| Compound | Symmetry | Method | Formation energy [eV/atom] |
|---|---|---|---|
| LaCuSe3 | R-3c | AM05 | -1.00 |